DFT results

compound, system, method, remark, "binding energy of the Ir 4f7/2 photoemission line (zero at the Fermi level, calibrated using one measured line) [eV]", Ir 4f7/2 chemical shift referenced to the substrate's own Ir 4f7/2 line [eV]
clean (111) surface of iridium, "surface Ir atom (bonded to 9 Ir, and to N and Ti of the adsorbate; 0.2 Å above the adsorbate-free surface's top heavy atom; one of 2 alike) beside the adsorbed product of the step Ti(NMe2)4 → Ti(NMe2)3* + NMe2*, coverage 0.98 per nm²", PBEsol ΔSCF on r²SCAN+rVV10 geometries, "its lab check passed, but had no case like this; the product may have lower forms", 60.71, -0.10